Computed values

[MACE-MPA-0 (machine-learned potential)] CoFe6 (R-3m): elastic constant C11 = 177.3 GPa, elastic constant C12 = 59.47 GPa, elastic constant C13 = 23.80 GPa, elastic constant C33 = 207.0 GPa, elastic constant C44 = 20.32 GPa
[SevenNet-0 (machine-learned potential)] AlYBaO4 (Imma, no. 74): mean atomic volume = 15.2 Å3/atom
[vdW-DF2] Ni3Co3FeMn (Cmmm, no. 65): theoretical electronic band gap = 0.00 eV
[DFT-PBEsol] Sr2MnReO6 (Fm-3m), at 16 GPa (remark: doubtful): net magnetization = 0.01 μ_B/atom; vs lab value: Sr2MnReO6 (double perovskite, P21/c) at ambient pressure: saturation moment per atom 0.28 μB (4.2 K, at 5 T)
[DFT-HSE06] L12 Al3Pu (remark: doubtful: the cells may be in different spin or electronic states, so their differences needn't come from the stated change): N(E) within ~0.4 eV of E_F = 0.541 states/eV per atom, largest on-site spin moment = 5.054 μ_B
[DFT-PBEsol] FeCo3 (Pmmn), at 2.5 GPa: mean atomic volume = 10.1 Å3/atom
[DFT-HSE06] AlMgY2 (P4/mmm, no. 123): N(E) within ~0.2 eV of E_F = 0.355 states/eV per atom, average v_F = 5.358 10⁵ m/s
[DFT (LDA)] Pd2Pt2Co (I4/mmm, no. 139), pressurized to 10 GPa: N(E) within ~0.2 eV of E_F = 1.290 states/eV per atom, spin polarisation near the Fermi level = -9.52 %, largest on-site spin moment = 1.923 μ_B
[DFT-PBEsol] CoTa6C3S6 (C2/m, no. 12): enthalpy of formation = -0.94 eV/atom
[PBEsol+DMFT] MnMo2S2Se4 (P3m1, no. 156) (remark: not the ground state): maximum long-time d-shell magnetic moment in the paramagnetic phase = 2.687 μ_B, highest instantaneous on-site magnetic moment of the d electrons = 3.036 μ_B
[DFT-r2SCAN] NaSrHgBi (F-43m), -4.5% biaxial strain in the (001) plane, other dimensions held: CBM effective mass = 0.25 m0
[DFT-PBEsol] BaSrZrS4 (I4mm): enthalpy of formation = -1.91 eV/atom
[DFT-PBEsol] MnFeGe (Pmmn), +1.6% biaxial strain in the (001) plane: theoretical electronic band gap = 0.00 eV
[DFT-r2SCAN] RhCsRb2F6 (Fm-3m, no. 225): mean atomic volume = 20.8 Å3/atom
[DFT-HSE06] Mo4ZrHfO16 (C2/m, no. 12), +2% strain applied along the [100] axis: theoretical lowest direct band-gap energy E_dir = 4.318 eV
[TASK] PtCaO3 (Cmcm, no. 63), applied [100]–[010] shear of +1.5% (remark: doubtful): directional harmonic mean hole mass ⟨1/m_h*⟩⁻¹ = 2.153 m0